Simulation summary

r2SCAN+rVV10 run on P21/c HfO2 with 6.25% of the cations replaced by Sc, charge-balanced by O vacancies at 1.56% site concentration, clamped to the polar phase's (111) plane at -1% biaxial strain, in its own lowest orientation, one quasi-random Hf30Sc2O63 cell (remark: the monoclinic phase is strongly distorted) finished: average Bader charge of Sc = 2.11 e, average Bader charge of Hf = 2.73 e, average Bader charge of O = -1.36 e
r2SCAN+rVV10 run on P21/c ZrO2 with 6.25% of the cations replaced by Sc, charge-balanced by O vacancies at 1.56% site concentration, clamped to the polar phase's (001) plane at +1% biaxial strain, in its own lowest orientation, one quasi-random Zr30Sc2O63 cell finished: average Bader charge of Sc = 2.12 e, average Bader charge of Zr = 2.68 e, average Bader charge of O = -1.34 e
r2SCAN+rVV10 run on P42/nmc tetragonal Hf0.5Zr0.5O2, Sc on 6.25% of cation sites, compensating O vacancies on 1.56% of O sites, clamped to the polar phase's (111) plane at -3% biaxial strain, in its own lowest orientation, one quasi-random Hf15Zr15Sc2O63 cell (remark: the tetragonal cell is distorted, and is tetragonal only on average) finished: average Bader charge of Sc = 2.12 e, average Bader charge of Hf = 2.72 e, average Bader charge of Zr = 2.68 e, average Bader charge of O = -1.35 e